Al1 Co1 [No. 221], cell parameters taken from IrAl | r2SCAN | bulk modulus: 51 GPa; vs lab value: unstrained Al1 Co1 (CsCl type, Pm-3m): bulk modulus = 162 GPa
h-MgO, initial structure: P63/mmc | HSE06@PBE | calculated smallest direct gap: 5.199 eV; vs lab value: MgO (Fm-3m): band gap = 7.7 eV (approximate)
Hf1 O2 [No. 137], -1% [001] uniaxial strain | LDA | calculated band gap: 4.35 eV; vs lab value: unstrained Hf1 O2 (phase not stated): band gap = 5.8 eV (approximate)
Mo6 Pt1 Ti1 [No. 200] | PET-OMAD-S (machine-learned potential) (remark: without LO-TO splitting) | highest zone-center phonon frequency: 275 cm-1
O4 Sc1 Ta1 [No. 115], at 2.5 GPa | PBEsol | hole mass (harmonic mean over directions): 1.157 m_e
ordered HgS0.5Te0.5 [No. 156] | PBE | formation energy: -0.10 eV/atom
rutile (TiO2) | GW (G0W0@PBE) | calculated band gap: 3.14 eV; vs lab value: band gap = 3.0 eV (rutile, bulk)
Zr4Al2CN [P-3m1], +2.4% biaxial strain in the (0001) plane | optB88-vdW | density of states within about 0.2 eV of the Fermi level: 0.314 states/eV per atom